We ran DFT-HSE06 on a Fe$_{Al}$ center in monoclinic GaAl$_7$N$_8$ (Cm, no. 8) (atomically ordered alloy, substitution at the 2a Wyckoff site, 4 neighbouring N atoms, average site–N distance 1.90 Å) and found that its distance between Fe and its nearest neighbor N in the +1 charge state is 1.89 Å, its displacement of Fe from the lattice site in charge state +1 is 0.01 Å, its distance between Fe and its nearest neighbor N in the 0 charge state is 1.95 Å, its displacement of Fe from the lattice site in charge state 0 is 0.01 Å, its distance between Fe and its nearest neighbor N in the -1 charge state is 2.03 Å and its displacement of Fe from the lattice site in charge state -1 is 0.01 Å.